Formula & Case & Functional & Remark & Result \\
\hline
B-doped wurtzite AlN with B on 4.17% of cation sites & (0001) film at 0% biaxial strain, one quasi-random Al46B2N48 cell, lowest unconstrained path found for polarization reversal in 48 formula units & LDA & not checked against measurements & barrier height for polarization switching 88.7 meV per formula unit \\
HfO$_2$ in the polar orthorhombic Pca2_1 phase & (011) film at -1% biaxial strain, uniform polarization reversal through the tetragonal structure & PBEsol & not checked against measurements & barrier height for polarization switching 77.4 meV per formula unit; spontaneous polarisation along c, taken as half the switched charge 56.5 μC/cm2 \\
wurtzite AlN co-doped with Mg (4.17% of cation sites) and V (2.08% of cation sites) & stress-free, one quasi-random Al45Mg2VN48 cell, lowest unconstrained path found for polarization reversal in 48 formula units & r²SCAN+rVV10 & not checked against measurements & barrier height for polarization switching 87.9 meV per formula unit \\
Mg-doped wurtzite ZnO with Mg on 16.7% of cation sites & (0001) film at -1% biaxial strain, one quasi-random Zn40Mg8O48 cell, uniform polarization reversal through the layered hexagonal structure & HSE06 on r²SCAN+rVV10 geometries & not checked against measurements & barrier height for polarization switching 315.5 meV per formula unit \\
Pca2₁ ZrO$_2$ with 3.12% Mg on cation sites, compensated by vacancies on 1.56% of O sites & (111) film at +3% biaxial strain, one quasi-random Zr31MgO63 cell, uniform polarization reversal with the polar and spacer layers swapping roles & PBEsol & not checked against measurements; the polar phase is strongly distorted & barrier height for polarization switching 18.4 meV per formula unit; energy difference between the reversed and initial states at fixed dopant positions 11.5 meV per formula unit; spontaneous polarisation along c, taken as half the switched charge 36.6 μC/cm2 \\
polar orthorhombic Hf$_{0.5}$Zr$_{0.5}$O$_2$ containing Sn on 6.25% of cation sites and uncompensated V_O on 1.56% of O sites & stress-free, one quasi-random Hf15Zr15Sn2O63 cell, lowest unconstrained path found for polarization reversal in 32 formula units & LDA & not checked against measurements; may be too low; the saddle is unconfirmed; a path that begins at a vacancy wasn't tried & barrier height for polarization switching 47.1 meV per formula unit \\
polar orthorhombic (Pca21) ZrO$_2$ with Si on 6.25% of the cation sites & (001) film at -2% biaxial strain, one quasi-random Zr30Si2O64 cell, uniform polarization reversal with oxygen crossing the cation planes, through Pbcm & PBEsol & not checked against measurements & barrier height for polarization switching 129.7 meV per formula unit; energy difference between the reversed and initial states at fixed dopant positions 0.9 meV per formula unit; spontaneous polarisation along c, taken as half the switched charge 77.7 μC/cm2 \\
Y-doped wurtzite Al$_{0.83}$Sc$_{0.17}$N with Y on 12.5% of cation sites & stress-free, one quasi-random Al34Sc8Y6N48 cell, lowest unconstrained path found for polarization reversal in 48 formula units & PBEsol & not checked against measurements & barrier height for polarization switching 42.2 meV per formula unit \\
Pca2₁ HfO$_2$ with 3.12% Be on cation sites, compensated by vacancies on 1.56% of O sites & stress-free, one quasi-random Hf31BeO63 cell, lowest unconstrained path found for polarization reversal in 32 formula units & r2SCAN & not checked against measurements & barrier height for polarization switching 46.0 meV per formula unit \\
wz-GaN:Sc (25 at.% of cations) with Sc in unbroken [0001] columns & stress-free, Ga36Sc12N48 cell, uniform polarization reversal through the layered hexagonal structure & PBEsol & not checked against measurements & barrier height for polarization switching 257.4 meV per formula unit; energy difference between the reversed and initial states at fixed dopant positions -0.1 meV per formula unit \\
Pca2₁ Hf$_{0.5}$Zr$_{0.5}$O$_2$ with 3.12% Mg on cation sites, compensated by vacancies on 1.56% of O sites & (111) film at +3% biaxial strain, one quasi-random Zr16Hf15MgO63 cell, uniform polarization reversal with the polar and spacer layers swapping roles & r2SCAN & not checked against measurements; another path to the same state is lower & barrier height for polarization switching 30.1 meV per formula unit \\
polar o-Hf$_{0.5}$Zr$_{0.5}$O$_2$ co-doped on the cation sublattice with In (12.5%) and Ta (12.5%) & stress-free, one quasi-random Hf12Zr12In4Ta4O64 cell, uniform polarization reversal with the polar and spacer layers swapping roles & r²SCAN+rVV10 & not checked against measurements & barrier height for polarization switching 61.1 meV per formula unit; energy difference between the reversed and initial states at fixed dopant positions -1.5 meV per formula unit; spontaneous polarisation along c, taken as half the switched charge 53.5 μC/cm2 \\
polar orthorhombic (Pca21) HfO$_2$ with Ce on 6.25% of the cation sites & (001) film at -3% biaxial strain, one quasi-random Hf30Ce2O64 cell, uniform polarization reversal with oxygen crossing the cation planes, through Pbcm & LDA & not checked against measurements & barrier height for polarization switching 119.0 meV per formula unit; energy difference between the reversed and initial states at fixed dopant positions -0.2 meV per formula unit; spontaneous polarisation along c, taken as half the switched charge 69.4 μC/cm2 \\
polar orthorhombic (Pca21) Hf$_{0.5}$Zr$_{0.5}$O$_2$ with Te on 3.12% of the cation sites & stress-free, one quasi-random Zr16Hf15TeO64 cell, lowest unconstrained path found for polarization reversal in 32 formula units & LDA & not checked against measurements & barrier height for polarization switching 56.3 meV per formula unit \\
polar orthorhombic (Pca21) ZrO2 with Ge on 3.12% of the cation sites and uncompensated vacancies on 3.12% of the O sites & stress-free, one quasi-random Zr31GeO62 cell, uniform polarization reversal with oxygen crossing the cation planes, through Pbcm & r²SCAN+rVV10 & not checked against measurements & barrier height for polarization switching 120.2 meV per formula unit; energy difference between the reversed and initial states at fixed dopant positions 22.7 meV per formula unit; spontaneous polarisation along c, taken as half the switched charge 68.4 μC/cm2 \\
wurtzite GaN co-doped with Ca (12.5% of cation sites) and Si (12.5% of cation sites) & stress-free, one quasi-random Ga36Ca6Si6N48 cell, uniform polarization reversal through the layered hexagonal structure & PBEsol & not checked against measurements & barrier height for polarization switching 379.4 meV per formula unit; energy difference between the reversed and initial states at fixed dopant positions -3.8 meV per formula unit; spontaneous polarisation along c, taken as half the switched charge 129.5 μC/cm2 \\